compound; space group; case; functional; remark; result
orthorhombic MgLaLuO4; Aem2, #39; at 6 GPa; r2SCAN; -; atomic volume 12 Å³/atom
orthorhombic CdHg3Te4; Pmn2_1, #31; -1.5% biaxial strain in the (001) plane; GAM; -; calculated E_gap 0.0 eV
rhombohedral TlAg2BiCl6; R-3, #148; -; r2SCAN; doubtful; unit cell dimension c 22.47 Å
tetragonal WPt5; P4/mmm, #123; -; MS1; -; calculated E_gap 0.0 eV